Simulation summary

At the HSE06 level, the S–vacancy complex (S_{N}–Vac_{N}) in AlN (charge -1, spin 1/2, about C1 symmetry, nucleus: N with 4 Al at 1.84 to 1.93 Å, 4.37 Å from the atom with the most spin) shows a ¹⁴N principal hyperfine coupling constant (smallest in magnitude) of 16.2 MHz, a principal component of A(¹⁴N) with the second-largest magnitude of 16.3 MHz, a largest-magnitude principal value of the ¹⁴N hyperfine tensor of 20.9 MHz and a core contribution to A_iso(¹⁴N) of -1.13 MHz.